HSE06 (PySCF) gives the insertion of GeHF into the H3Si–NH2 bond a complex binding energy of 68.12 kJ mol⁻¹, an energy of the insertion transition state relative to the free reactants of 34.46 kJ mol⁻¹ and an E(products) − E(reactants) of -83.18 kJ mol⁻¹.
OrbMol (a learned potential, on PBE0 structures) predicts that the insertion of SiHCl into the H3Ge–OH bond has a complex binding energy of 80.58 kJ mol⁻¹, an energy of the insertion transition state relative to the free reactants of -54.53 kJ mol⁻¹ and an E(products) − E(reactants) of -264.20 kJ mol⁻¹.
CCSD(T) (PySCF, basis: jun-cc-pV(T+d)Z) predicts that the insertion of SiF2 into H3Si-Br has a complex binding energy of 10.76 kJ mol⁻¹, an energy of the insertion transition state relative to the free reactants of 65.47 kJ mol⁻¹ and an E(products) − E(reactants) of -132.42 kJ mol⁻¹.
r2SCAN (Psi4) gives the reaction in which SiF2 inserts into the bond between H3Si and fluorine a complex binding energy of 14.32 kJ mol⁻¹, an energy of the insertion transition state relative to the free reactants of 34.20 kJ mol⁻¹ and an E(products) − E(reactants) of -176.47 kJ mol⁻¹.
ωB97M-V (PySCF, def2-TZVPD) predicts that the reaction in which AlCl inserts into the bond between H3Ge and chlorine has a complex binding energy of 18.03 kJ mol⁻¹ and an E(products) − E(reactants) of -164.03 kJ mol⁻¹.
OrbMol (a learned potential, on PBE0 structures) predicts that the insertion of BF into the H3Si–OH bond has a complex binding energy of 4.08 kJ mol⁻¹, an energy of the insertion transition state relative to the free reactants of 33.40 kJ mol⁻¹ and an E(products) − E(reactants) of -233.15 kJ mol⁻¹.
OrbMol (a learned potential, on PBE0 structures) predicts that the insertion of Al(CH3) into the H3Si–PH2 bond has a complex binding energy of 11.10 kJ mol⁻¹, an energy of the insertion transition state relative to the free reactants of 117.87 kJ mol⁻¹ and an E(products) − E(reactants) of -129.32 kJ mol⁻¹.
OrbMol (a learned potential, on PBE0 structures) gives the insertion of SiCl2 into H3Ge-OSiH3 a complex binding energy of 53.96 kJ mol⁻¹, an energy of the insertion transition state relative to the free reactants of -20.98 kJ mol⁻¹ and an E(products) − E(reactants) of -228.69 kJ mol⁻¹.
ωB97M-V (Psi4) gives the reaction in which SiCl(NH2) inserts into the bond between H3Si and iodine a complex binding energy of 13.05 kJ mol⁻¹, an energy of the insertion transition state relative to the free reactants of 55.26 kJ mol⁻¹ and an E(products) − E(reactants) of -113.56 kJ mol⁻¹.
CCSD(T) at the basis limit predicts that the reaction in which AlCl inserts into the bond between H3SiH2Si and chlorine has a complex binding energy of 13.97 kJ mol⁻¹, an energy of the insertion transition state relative to the free reactants of 56.04 kJ mol⁻¹ and an E(products) − E(reactants) of -146.34 kJ mol⁻¹.
OrbMol (a learned potential, on PBE0 structures) predicts that the insertion of SiH(OH) into the H3Si–NH2 bond has a complex binding energy of 56.24 kJ mol⁻¹, an energy of the insertion transition state relative to the free reactants of -4.54 kJ mol⁻¹ and an E(products) − E(reactants) of -180.98 kJ mol⁻¹.
MP2 (PySCF, basis: jun-cc-pV(Q+d)Z) predicts that the reaction in which AlH inserts into the bond between H3Si and iodine has a complex binding energy of 21.80 kJ mol⁻¹, an energy of the insertion transition state relative to the free reactants of 19.43 kJ mol⁻¹ and an E(products) − E(reactants) of -198.60 kJ mol⁻¹.